Calculated properties

With r2SCAN meta-GGA, we obtain for ordered Hf0.5Zr0.5N (P-6m2) (biaxially strained by +1.5% in the (0001) plane) an average DOS within approximately ±0.4 eV of the Fermi level of 0.233 states/eV per atom. Calculations on δ3-molybdenum mononitride with rVV10 yield an average DOS within approximately ±0.4 eV of the Fermi level of 0.402 states/eV per atom. With DFT (PBE), we obtain for PdIr3GeSi (Pmma) (3 GPa) an average DOS within approximately ±0.4 eV of the Fermi level of 0.555 states/eV per atom. With DFT (PBEsol), we obtain for RhCo3Ni4Al8 (P4/mmm) (shear strain of +1.5% between the [110] and [001] directions) an average DOS within approximately ±0.4 eV of the Fermi level of 0.505 states/eV per atom. Calculations on RbTe2Se6 (R-3m) (1 GPa) with r2SCAN meta-GGA yield an average DOS within approximately ±0.4 eV of the Fermi level of 0.451 states/eV per atom. With rev-vdW-DF2, we obtain for ReMo3Te8 (Imm2) an average DOS within approximately ±0.4 eV of the Fermi level of 0.240 states/eV per atom. Calculations on AgCuAs2S2 (Pmc2_1) (uniaxial [100] strain of -0.8%) with DFT (PBEsol) yield an average DOS within approximately ±0.4 eV of the Fermi level of 0.106 states/eV per atom, a strain energy of 0.225 meV per atom and an axial stress under uniaxial loading (tensile positive) of -0.416 GPa. Calculations on Si2CGe (P3m1) (biaxially strained by -0.5% in the (0001) plane) with DFT (PBEsol) yield an average DOS within approximately ±0.4 eV of the Fermi level of 0.236 states/eV per atom, a strain energy of 0.542 meV per atom and a direction-averaged in-plane stress σ_ip (positive for tension) of -0.750 GPa. With DFT-LDA, we obtain for Zr4Al3C6 (P63/mmc) (+3% uniaxial strain along [0001]) an average DOS within approximately ±0.4 eV of the Fermi level of 0.103 states/eV per atom. Calculations on ordered Zr0.25Ti0.75GeSi (C2) (uniaxial [001] strain of -0.5%) with DFT (PBEsol) yield an average DOS within approximately ±0.4 eV of the Fermi level of 0.355 states/eV per atom, a strain energy of 0.402 meV per atom and an axial stress under uniaxial loading (tensile positive) of -1.663 GPa. Calculations on Lu2ScMg9 (P-3m1) (at the lattice parameters of Lu2ScTl9) with PBEsol+SOC yield an average DOS within approximately ±0.4 eV of the Fermi level of 0.851 states/eV per atom. With optB86b-vdW, we obtain for HfZr4NbN6 (Cm) (biaxially strained by -1.5% in the (001) plane) an average DOS within approximately ±0.4 eV of the Fermi level of 0.337 states/eV per atom. With DFT (PBEsol), we obtain for CoRhAl2 (Imm2) (at the lattice parameters of CoNiAl2) (remark: doubtful) an average DOS within approximately ±0.4 eV of the Fermi level of 0.351 states/eV per atom. With LDA (VWN), we obtain for Co4NiSi10 (I4/m) an average DOS within approximately ±0.4 eV of the Fermi level of 0.282 states/eV per atom. Calculations on NbTi3O8 (P2/m) (+1% biaxial strain in the (010) plane, other dimensions held) with GFN1-xTB (tight binding) yield an average DOS within approximately ±0.4 eV of the Fermi level of 0.316 states/eV per atom, a strain energy of 1.370 meV per atom and a direction-averaged in-plane stress σ_ip (positive for tension) of 2.422 GPa. Calculations on Zn3Sb2 (P42/nmc) with DFT-LDA yield an average DOS within approximately ±0.4 eV of the Fermi level of 0.139 states/eV per atom.